the study of a defect in HSE06 (with r²SCAN's lattice and size correction) run on LiAlSi2N4 (#82), vacant nitrogen site finished: HSE06 donor charge transition level below the conduction band minimum = 1.09 eV, acceptor transition level of the defect above the valence band maximum (HSE06) = 4.26 eV, energy distance from the anion vacancy's deepest charge transition level to the closer band edge with the HSE06 hybrid functional = 1.09 eV
r²SCAN+D4 run on Ra2P (01-11) (#164) finished: surface energy γ = 0.3 J m⁻²
DFT (r2SCAN) run on Bi16CuZr15O56 (P1) finished: mass per unit volume = 7.25 g/cm³, atomization energy per atom = 5.71 eV/atom
DFT (r2SCAN) run on Zr6CN3 (R3) finished: calculated band gap E_g = 0.0 eV
r²SCAN+U run on Li3Mn2Al3O8 (R-3m) finished: bulk modulus B_0 = 159 GPa
DFT (r2SCAN) run on HfZr3Pd2 (#42) finished: bulk modulus B_0 = 133 GPa
DFT (r2SCAN) run on Pd2AuAl (P4/mbm), (201) surface finished: surface energy γ = 1.4 J m⁻²
hybrid DFT (HSE06) run on CdBON (R-3c) finished: calculated E_g (direct) = 3.51 eV, calculated band gap in the presence of spin-orbit coupling = 3.50 eV
DFT (r2SCAN) run on Ta2Ga3Ge (Amm2) finished: formation energy per atom = -0.2 eV/atom
r²SCAN0 run on Lu2ScAlO6 (P21/c) finished: calculated band gap E_g = 7.7 eV
DFT (r2SCAN) run on Zr2Rh2N (01-13) (#164) finished: workfunction = 3.6 eV
DFT (r2SCAN) run on IrSi2 (P4/mbm) finished: mass per unit volume = 9.23 g/cm³, atomization energy per atom = 5.99 eV/atom, density of states at the Fermi energy = 0.36 per eV per atom
hybrid DFT (HSE06) run on Ho2S3 (#167) (remark: 4f levels left out) finished: calculated band gap E_g = 3.4 eV; vs experiment: Ho2S3 (monoclinic, P21/m): band gap = 2.58 eV
DFT (PBEsol) run on LiCuAl (#156) finished: net magnetic moment μ = 0.0 Bohr magnetons per atom
r²SCAN+D4 run on NiPdP4 (#2) finished: net magnetic moment μ = 0.0 Bohr magnetons per atom
DFT (r2SCAN) run on Si3As2O9 (I-43m) finished: formation energy per atom = -2.4 eV/atom
r²SCAN+rVV10 run on Sr4Sb2Te (001) (#122) finished: surface energy γ = 0.8 J m⁻²
r²SCAN+rVV10 run on HgIn2Se4 (I-42m), neutral In vacancy finished: ΔM_tot per vacancy = 1 μB
r²SCAN+rVV10 run on RbCdSF (#186) finished: mass per unit volume = 4.17 g/cm³, formation energy with respect to competing phases = 36 meV/atom, atomization energy per atom = 3.35 eV/atom
DFT (r2SCAN) run on Y5Al3C4 (#127) finished: bulk modulus B_0 = 108 GPa
DFT (r2SCAN) run on Ta4N3 (10-17) (#166) finished: surface energy γ = 2.9 J m⁻²
DFT (PBEsol) run on ZrTa2 (#139) finished: formation energy per atom = 0.0 eV/atom
DFT (r2SCAN) run on CoNi3Pt2 (#12) finished: atomic volume = 13 Å3/atom
hybrid DFT (HSE06) run on K2Mg2AsP (Pmna) finished: net magnetic moment μ = 0.0 Bohr magnetons per atom